Calculated properties

fourth transition state in the aqueous cleavage of the Si-N bond of Si(NH2)2F-NHSiH3 (a cluster model of silicon nitride) by water, 1 further explicit water, in pure water, associative path; at this point: Si-N breaks / B3LYP-D4/C-PCM / Si-N distance (bond to the leaving group): 2.620 Å / magnitude of the imaginary frequency: 115 cm-1
amorphous mixed oxide of indium, gallium and zinc in the atomic proportions 2:1:1, O atom (bonded to 3 In and 1 Ga; 2.74 Å from the defect) at an O vacancy holding two H (charge 0; as two H on metals; the missing O was bonded to 4 In; nearest metals In at 1.9 Å, In at 2.4 Å, In at 2.6 Å, In at 3.5 Å and In at 3.6 Å) / r²SCAN (remark: such values missed their lab check; a learned potential made the glass; includes a lasting rearrangement of the glass; the sign means little, as η is near 1) / quadrupole coupling C_Q of ¹⁷O: 2.45 MHz / field-gradient asymmetry η: 0.91
the reaction AlH3Cl* → AlH2Cl* + H* on W(110) / harmonic transition-state theory on rev-vdW-DF2 (remark: this method missed its lab check on barriers) / log10 of the forward rate constant in s⁻¹ (200 °C): 12.8 / log10 of the forward rate constant in s⁻¹ (300 °C): 12.9 / log10 of the forward rate constant in s⁻¹ (400 °C): 12.9 / log10 of the backward rate constant in s⁻¹ (300 °C, per site at unit coverages): 10.6
OH-terminated amorphous SiO2 (4.1 OH nm⁻²), SiH3Cl adsorbed, in-plane cell area 1.45 nm² / transition-state theory on rev-vdW-DF2//r²SCAN+rVV10 (remark: not checked against measurements; one patch of a glass that a learned potential made; the slab has a lower form) / Arrhenius activation energy of molecular desorption (250 °C): 0.40 eV / log10 of the rate constant of molecular desorption in s⁻¹ (150 °C): 10.3 / log10 of the rate constant of molecular desorption in s⁻¹ (250 °C): 11.3 / log10 of the rate constant of molecular desorption in s⁻¹ (350 °C): 11.9 / log10 of the rate constant of molecular desorption in s⁻¹ (450 °C): 12.3
P + In system (two neutral atoms in free space), lowest state found, E(AB) − E(A) − E(B) / scalar-relativistic LDA (remark: not checked against measurements) / interaction energy (1.2 Å apart): 44.68 eV / interaction energy (1.3 Å apart): 28.84 eV / interaction energy (1.4 Å apart): 18.26 eV / interaction energy (1.5 Å apart): 11.07 eV / interaction energy (1.6 Å apart): 6.188 eV / interaction energy (1.8 Å apart): 0.763 eV
bare Cu(111), reaction HfCp(NMe2)3 → C11H22HfN3* + H* (by C-H scission; HfCp(NMe2)3 = (cyclopentadienyl)tris(dimethylamido)hafnium) at a full inhibitor layer of pyrrole (bound by pyrrole → C4H4N* + ½ H2; 4.0 per nm²), 1.48 nm² cell / r²SCAN+rVV10 (remark: an unconfirmed saddle; the inhibitors move aside, over an unknown barrier) / Bader charge of the reacting Cu atom at the transition state: 0.04 e / Bader charge of the reacting C atom at the transition state: 0.57 e / Bader charge of the reacting H atom at the transition state: -0.22 e
N(CH3)3 adsorbed on Al/Ni-terminated NiAl(110) / r²SCAN+rVV10//rev-vdW-DF2 (remark: the same calculation in rev-vdW-DF2 missed its lab check) / adsorption energy (negative if bound): -1.10 eV / formation energy (against CH4(g), NH3(g) and H2(g)): 1.86 eV
the gas-phase oxidative addition Pt(CH3)2(CO)2 + NH3 → PtH(CH3)2(NH2)(CO)2 / ωB97M-V//ωB97X-D3(BJ) / Eckart tunneling factor at the highest transition state (100 °C): 4.3 / Eckart tunneling factor at the highest transition state (200 °C): 2.3 / Eckart tunneling factor at the highest transition state (300 °C): 1.7 / Eckart tunneling factor at the highest transition state (400 °C): 1.5